DFT results

Calculations on a neutral Te-on-W antisite (12-fold site) in a sheet of WSTe (36-atom cell) with r²SCAN-L yield a theoretical maximum bandgap in the neighbourhood of the Fermi energy of 0.574 eV and a theoretical gap between the highest occupied and lowest unoccupied levels of 0.271 eV. Calculations on a neutral vacancy on the cesium sublattice (VCs) in orthorhombic AuCs₂As in Cmcm, #63 (32-atom cell) with DFT-HSE06 (remark: doubtful: the moment doesn't fit the electron count, so bands are partly filled on this k-mesh) yield a theoretical maximum bandgap in the neighbourhood of the Fermi energy of 1.331 eV, a theoretical gap between the highest occupied and lowest unoccupied levels of 0.000 eV, a total spin moment ms of the cell of 0.676 μB and a largest local spin magnetic moment μ_spin of 0.156 μB. With HSEsol, we obtain for a neutral niobium interstitial (Nbᵢ) in monoclinic NbSeBr₃ in P2/c, #13 (40-atom cell) (remark: doubtful) a theoretical maximum bandgap in the neighbourhood of the Fermi energy of 0.901 eV and a theoretical gap between the highest occupied and lowest unoccupied levels of 0.901 eV. With DFT-PBEsol, we obtain for orthorhombic ordered CdS₀.₅Se₀.₅ in I2₁2₁2₁, #24 a theoretical maximum bandgap in the neighbourhood of the Fermi energy of 0.709 eV and a theoretical gap between the highest occupied and lowest unoccupied levels of 0.709 eV. With DFT-r2SCAN, we obtain for Si substituting for Ga (site 2 of 2) in CdGa4O7 in C2/c (1 in 8) a theoretical maximum bandgap in the neighbourhood of the Fermi energy of 2.709 eV and a theoretical gap between the highest occupied and lowest unoccupied levels of 0.000 eV. Calculations on In2GaAlSb4 in Pm with DFT-HSE06 yield a theoretical maximum bandgap in the neighbourhood of the Fermi energy of 0.584 eV and a theoretical gap between the highest occupied and lowest unoccupied levels of 0.584 eV. With DFT-PBEsol, we obtain for potassium replacing lithium (KLi) in tetragonal CuSr₂LiO₄ in P4/mmm, #123 (1 in 4) a theoretical maximum bandgap in the neighbourhood of the Fermi energy of 0.317 eV and a theoretical gap between the highest occupied and lowest unoccupied levels of 0.207 eV. Calculations on Cd6STe5 in C222 with B1WC yield a theoretical maximum bandgap in the neighbourhood of the Fermi energy of 1.476 eV and a theoretical gap between the highest occupied and lowest unoccupied levels of 1.476 eV. Calculations on carbon replacing nitrogen (CN) (next to 2 Ga and 2 In) in monoclinic AlGa₂In₃N₆ in P2, #3 (1 in 12) with DFT-HSE06 (remark: doubtful) yield a theoretical maximum bandgap in the neighbourhood of the Fermi energy of 0.778 eV, a total spin moment ms of the cell of 1 μB and a largest local spin magnetic moment μ_spin of 0.316 μB. With DFT-HSE06, we obtain for carbon replacing oxygen (CO) (site 3 of 4) in monoclinic lanthanum tantalate in P2₁/c, #14 (3.12% C) a theoretical maximum bandgap in the neighbourhood of the Fermi energy of 2.493 eV, a theoretical gap between the highest occupied and lowest unoccupied levels of 2.493 eV, a total spin moment ms of the cell of 2 μB and a largest local spin magnetic moment μ_spin of 1.084 μB. Calculations on mercury replacing indium (HgIn) in rhombohedral InAgLi₂Cl₆ in R3, #146 (1 in 4) with DFT-HSE06 yield a theoretical maximum bandgap in the neighbourhood of the Fermi energy of 2.943 eV, a theoretical gap between the highest occupied and lowest unoccupied levels of 0.000 eV, a total spin moment ms of the cell of 1 μB and a largest local spin magnetic moment μ_spin of 0.127 μB. With DD-r²SCANH, we obtain for monoclinic WZnCd₂O₆ in P2₁/c, #14 a theoretical maximum bandgap in the neighbourhood of the Fermi energy of 4.402 eV and a theoretical gap between the highest occupied and lowest unoccupied levels of 4.402 eV. With r²SCAN+rVV10, we obtain for F substituting for O (5-fold site) in Rb3FeO3 in C2/m (1 in 12) a theoretical maximum bandgap in the neighbourhood of the Fermi energy of 1.519 eV and a theoretical gap between the highest occupied and lowest unoccupied levels of 1.519 eV. With DFT-HSE06, we obtain for tetragonal ordered BeS₀.₅Se₀.₅ in P4̄m2, #115 a theoretical maximum bandgap in the neighbourhood of the Fermi energy of 3.378 eV and a theoretical gap between the highest occupied and lowest unoccupied levels of 3.378 eV. Calculations on Ta substituting for Te in Fr4TeO5 in I4 (1 in 4) with DFT-r2SCAN (remark: doubtful: the cell's symmetry or starting geometry may have kept it from a lower structure) yield a theoretical maximum bandgap in the neighbourhood of the Fermi energy of 1.731 eV and a theoretical gap between the highest occupied and lowest unoccupied levels of 0.389 eV. Calculations on a neutral As-on-Ga antisite (site 2 of 2) in GaBAs2 in Fmm2 (32-atom cell) with vdW-DF2 yield a theoretical maximum bandgap in the neighbourhood of the Fermi energy of 0.253 eV and a theoretical gap between the highest occupied and lowest unoccupied levels of 0.253 eV.